orthorhombic SrCuO₂, Pt_{Cu} center, 1 out of 8 / BEEF-vdW / average DOS within approximately ±0.4 eV of the Fermi level: 0.208 states/eV per atom
(010)-oriented CdZn₂Se₃ surface (Cc, monoclinic), film thickness 18.4 Å / DFT-LDA / VBM depth below vacuum: 5.82 eV
(100)-oriented PdAuAgIn surface (I-4m2, tetragonal), film thickness 4.2 Å / optPBE-vdW / work function Φ: 4.60 eV
(110)-oriented VRuIrGa surface (F-43m, cubic), film thickness 4.2 Å / r2SCAN meta-GGA / magnetic moment per atom: 0.02 Bohr magnetons per atom